Calculated properties

α-cristobalite SiO2(101) with 4.9 single silanols per nm², band of the bend of CH bonded to two C and Hf (the 6th highest in wavenumber of 7 such; one mode per cell) at the reacting site after the step O-H* + Hf(MeCp)2Me(OMe) → O-Hf(MeCp)Me(OMe)* + MeCpH, 1.6 nm² cell by rev-vdW-DF2 (remark: such values missed their lab check in r2SCAN+rVV10; the product may have lower forms) => harmonic frequency 840 cm-1